First-principles data

compound; system; method; remark; molecular E_ads, negative for exothermic adsorption [eV]
clean copper (111) surface; "RuO4 adsorbed on a full inhibitor layer of ethanol (bound by EtOH → C2H5O* + ½ H2; 4.7 per nm²), 1.48 nm² cell"; rev-vdW-DF2//r2SCAN+rVV10; "not checked against measurements; the inhibitors move aside, over an unknown barrier"; -2.31
amorphous Si3N4 with 4.3 NH2 and 4.3 NH per 100 Å² of surface; "HfCl4 adsorbed on a full inhibitor layer of CF3COOH (bound by CF3COOH + NH2* → C2O2F3* + NH3; 3.4 per nm²), less one molecule per cell,, 1.16 nm² cell"; r2SCAN+rVV10; "not checked against measurements; one patch of a glass that a learned potential made; the slab has a lower form"; -1.03
clean molybdenum (110) surface; "Mo(CO)6 adsorbed on a full inhibitor layer of trimethoxy(propyl)silane (bound by Si(nPr)(OMe)3 → SiC5H13O2* + CH2O* + ½ H2; 2.0 per nm²), less one molecule per cell,, 1.54 nm² cell"; r2SCAN+rVV10; "not checked against measurements; the adsorbed molecule has taken so much charge that it has all but reacted; the inhibitors move aside, over an unknown barrier"; -5.55
clean tungsten (110) surface; "HfI4 adsorbed on a full inhibitor layer of acetylacetone (enol) (bound by Hacac → C5H7O2* + ½ H2; 2.7 per nm²), 1.48 nm² cell"; r2SCAN+rVV10; not checked against measurements; -0.57
SiOCH model surface of methylated a-SiO2 (2.8 Si-CH3/nm², 1.4 OH/nm²); (cyclopentadienyl)trimethoxohafnium adsorbed, 1.45 nm² cell; HSE06-D3(BJ)//r2SCAN+rVV10; "not checked against measurements; one patch of a glass that a learned potential made; the slab may have a lower form"; -1.13
clean ruthenium (0001) surface; "TiCl4 adsorbed on a full inhibitor layer of acetylacetone (enol) (bound by Hacac → C5H7O2* + ½ H2; 2.5 per nm²), less one molecule per cell,, 1.57 nm² cell"; optB88-vdW//r2SCAN+rVV10; not checked against measurements; -1.31
a-TiO2 (4.1 OH/nm²); tricarbonyl(trimethylenemethane)ruthenium adsorbed, 1.46 nm² cell; r2SCAN+rVV10; "not checked against measurements; one patch of a glass that a learned potential made"; -0.84
a-Al2O3 (7.2 OH/nm²); "H2 adsorbed on a full inhibitor layer of methanesulfonic acid (bound by MeSO3H + OH* → CH3SO3* + H2O; 3.6 per nm²), 1.11 nm² cell"; HSE06-D3(BJ)//r2SCAN+rVV10; "r2SCAN+rVV10 missed its lab check on layers' densities and losses; one patch of a glass that a learned potential made; the reference surface relaxed to a lower form; the slab has a lower form"; -0.09
clean cobalt (0001) surface; "MoCl5 adsorbed on a full inhibitor layer of aniline (bound by aniline → C6H6N* + ½ H2; 2.0 per nm²), less one molecule per cell,, 1.47 nm² cell"; r2SCAN+rVV10; not checked against measurements; -5.11
a-Si2N2O with NH2, OH and NH surface densities of 1.7, 3.4 and 3.4 nm⁻²; MoCl5 adsorbed, 1.18 nm² cell; rev-vdW-DF2//r2SCAN+rVV10; "not checked against measurements; includes a surface proton's move; one patch of a glass that a learned potential made; the slab has a lower form"; -1.26
bare C54 TiSi2(001) surface; "tricarbonyl(trimethylenemethane)ruthenium adsorbed on a full inhibitor layer of acetylacetone (enol) (bound by Hacac → C5H7O2* + H*; 2.6 per nm²), less one molecule per cell,, 1.57 nm² cell"; r2SCAN+rVV10; "not checked against measurements; the slab has a lower form"; -1.55
hydroxylated m-ZrO2(-111) slab carrying 4.5 bridging OH per nm²; "tricarbonyl(trimethylenemethane)ruthenium adsorbed on a full inhibitor layer of (dimethylamino)trimethylsilane (bound by SiMe3(NMe2) + H* → SiC3H9* + C2H7N; 3.0 per nm²), less one molecule per cell,, 1.33 nm² cell"; optB88-vdW//r2SCAN+rVV10; not checked against measurements; -0.98
amorphous HfO2 with 6.7 OH per nm²; "(cyclopentadienyl)tris(dimethylamido)hafnium adsorbed on a full inhibitor layer of acetic acid (bound by AcOH + OH* → C2H3O2* + H2O; 6.7 per nm²), less one molecule per cell,, 1.19 nm² cell"; rev-vdW-DF2//r2SCAN+rVV10; "not checked against measurements; a better pose may have been missed; one patch of a glass that a learned potential made"; -0.70
amorphous MoO3 with 4.1 OH per nm² (a model of molybdenum's native oxide); tricarbonyl(cycloheptatriene)molybdenum adsorbed, 1.46 nm² cell; r2SCAN+rVV10; "not checked against measurements; an electron probably moves on adsorption; one patch of a glass that a learned potential made"; -1.16
a-WO3 surface (4.1 OH nm⁻²) representing the native oxide of tungsten; "MoO2Cl2 adsorbed on a full inhibitor layer of bis(dimethylamino)dimethylsilane (bound by SiMe2(NMe2)2 + 2 H* → SiC4H13N* + C2H7N; 2.0 per nm²), 1.46 nm² cell"; HSE06-D3(BJ)//r2SCAN+rVV10; "not checked against measurements; one patch of a glass that a learned potential made; other bonds change too"; -0.91
clean platinum (111) surface; "MoCl5 adsorbed on a full inhibitor layer of ethanol (bound by EtOH → C2H5O* + ½ H2; 4.2 per nm²), 1.67 nm² cell"; r2SCAN+rVV10; "not checked against measurements; the reference layer relaxed to a lower form"; -1.50
AlN(0001), with NH2 on three in four of the top Al atoms and NH3 on the rest; bis(ethylbenzene)molybdenum adsorbed, 1.00 nm² cell; rev-vdW-DF2//r2SCAN+rVV10; "not checked against measurements; a structure isn't fully relaxed; the polar slab has an unscreened field"; -0.80
bare TiN(100) surface; "bis(cyclopentadienyl)ruthenium adsorbed on a full inhibitor layer of trimethoxy(propyl)silane (bound by Si(nPr)(OMe)3 → SiC5H13O2* + CH3O*; 1.7 per nm²), 1.78 nm² cell"; r2SCAN+rVV10; not checked against measurements; -0.49
Cu2O(100) with 5.6 bridging OH per nm² (a model of copper's native oxide); "bis(ethylcyclopentadienyl)ruthenium adsorbed on a full inhibitor layer of butylphosphonic acid (bound by BuPO3H2 + OH* → PC4H10O3* + H2O; 5.6 per nm²), less one molecule per cell,, 1.43 nm² cell"; optB88-vdW//r2SCAN+rVV10; "not checked against measurements; the reference layer relaxed to a lower form"; -0.98